Calculated properties

the gas-phase abstraction NiCl2 + SiCl3 → NiCl + SiCl4 was studied in r2SCAN-D4//ωB97X-D3(BJ) (remark: the same calculation in ωB97M-V missed its lab check on transition metals' reaction enthalpies), where its molar reaction enthalpy ΔrH at T = 298 K equals -41.7 kJ mol⁻¹.